First-principles data

Compound  Case  Functional  Remark  Result
bare Cu(111)  reaction HfCp(NMe2)3 → C11H22HfN3* + H* (by C-H scission; HfCp(NMe2)3 = (cyclopentadienyl)tris(dimethylamido)hafnium) at a full inhibitor layer of butyltrihydroxysilane (bound by Si(nBu)(OH)3 → SiC4H11O3* + ½ H2; 5.4 per nm²), less one molecule per cell,, 1.48 nm² cell  rev-vdW-DF2//r²SCAN+rVV10  not checked against measurements; a surface atom is drawn up, over an unknown barrier; from a constrained structure, not a true saddle; the inhibitors move aside, over an unknown barrier; the reference layer relaxed to a lower form  saddle-point energy relative to the isolated reactants 3.21 eV; activation barrier from the adsorbed state 3.71 eV; transition-state destabilization by the inhibitor (positive if raised), inhibited minus uninhibited surface at their respective best sites 3.55 eV
pristine W(110)  H2O adsorbed on a full inhibitor layer of trimethoxy(phenyl)silane (bound by SiPh(OMe)3 → SiC9H13O3* + ½ H2; 1.3 per nm²), 1.48 nm² cell  transition-state theory on rev-vdW-DF2//r²SCAN+rVV10  r2SCAN+rVV10 missed its lab check on layers' densities and losses; includes a rearrangement of the surface; some of the layer's molecules broke further as it was packed  molecular desorption activation energy from the local Arrhenius slope at 250 °C 0.69 eV; 150 °C rate constant for desorption as the intact molecule, as log10(k/s⁻¹) 8.1; 250 °C rate constant for desorption as the intact molecule, as log10(k/s⁻¹) 9.7; 350 °C rate constant for desorption as the intact molecule, as log10(k/s⁻¹) 10.8; 450 °C rate constant for desorption as the intact molecule, as log10(k/s⁻¹) 11.5
bare Ru(0001)  reaction RuO4 → RuO4* (between the inhibitors) at a full inhibitor layer of 1-octanethiol (bound by OctSH → C8H17S* + ½ H2; 5.7 per nm²), 1.57 nm² cell  rev-vdW-DF2//r²SCAN+rVV10  not checked against measurements; the inhibitors move aside, over an unknown barrier  ΔE$_r$ for forming the adsorbed products from the non-interacting reactants -1.76 eV
TiN(111) with a full monolayer of O at the next-layer N lattice sites and 1/3 ML H bonded to O  reaction O-H* + Ru(cymene)(chd) → O-Ru(cymene)(chd·H)* (Ru(cymene)(chd) = (1,3-cyclohexadiene)(p-cymene)ruthenium), 0.93 nm² cell, gas at 10 Pa  transition-state theory on optB88-vdW//r²SCAN+rVV10  r2SCAN+rVV10 missed its lab check on sticking probabilities; a higher saddle may lie on the way; crowded by its periodic images  Arrhenius activation energy at 250 °C, relative to the adsorbed state 1.03 eV; log10 of the rate constant from the adsorbed state in s⁻¹ at 250 °C 3.1; log10(k_−1/s⁻¹) for the reverse step at 250 °C 7.9; log10 of the forward rate per site in s⁻¹ at 250 °C, ignoring the reverse reaction 2.3
amorphous SiO$_2$ film surface with an areal OH density of 4.1/nm²  reaction C10H23OSi* + H* → C10H24OSi at a full inhibitor layer of (dimethylamino)dimethyl(octyl)silane (bound by SiMe2(nOct)(NMe2) + H* → SiC10H23* + C2H7N; 2.8 per nm²), 1.45 nm² cell  optB88-vdW//r²SCAN+rVV10  r2SCAN+rVV10 missed its lab check on layers' densities and losses; a higher saddle may lie on the way; an unconfirmed saddle; one patch of a glass that a learned potential made; the slab has a lower form  activation barrier 1.61 eV
hydroxylated wurtzite ZnO(0001), with 5.6 bridging OH per nm²  reaction O-H* + HfCl4 → O-HfCl3* + HCl at a full inhibitor layer of (dimethylamino)trimethylsilane (bound by SiMe3(NMe2) + H* → SiC3H9* + C2H7N; 2.8 per nm²), 1.44 nm² cell  optB88-vdW//r²SCAN+rVV10  not checked against measurements; a surface atom is drawn up, over an unknown barrier; other bonds change too; the polar slab has an unscreened field  reaction energy between isolated reactants and isolated products -0.83 eV
amorphous HfO$_2$ with a surface F density of 6.7 nm⁻²  HfCl4 adsorbed on a full inhibitor layer of aniline (bound by aniline → aniline*; 3.3 per nm²), 1.19 nm² cell  transition-state theory on HSE06-D3(BJ)//r²SCAN+rVV10  not checked against measurements; one patch of a glass that a learned potential made; the slab has a lower form; with estimated vibrations  molecular desorption activation energy from the local Arrhenius slope at 250 °C 0.57 eV; 150 °C rate constant for desorption as the intact molecule, as log10(k/s⁻¹) 9.7; 250 °C rate constant for desorption as the intact molecule, as log10(k/s⁻¹) 11.0; 350 °C rate constant for desorption as the intact molecule, as log10(k/s⁻¹) 11.9
Mo native oxide, modeled as a-MoO$_3$ with 4.1 OH/nm²  reaction O-H* + Ru(EtCp)(dmpd) → O-Ru(dmpd)* + EtCpH (Ru(EtCp)(dmpd) = (2,4-dimethylpentadienyl)(ethylcyclopentadienyl)ruthenium), 1.46 nm² cell, gas at 10 Pa  transition-state theory on optB88-vdW//r²SCAN+rVV10  r2SCAN+rVV10 missed its lab check on sticking probabilities; a spin crossing wasn't calculated; an approximate top, which may be no true saddle; an electron probably moves on adsorption; its electronic state is in doubt; one patch of a glass that a learned potential made; the adsorbed molecule is an ion; the path was followed in a higher electronic state; with estimated vibrations  log10 of the rate constant from the adsorbed state in s⁻¹ at 250 °C -2.0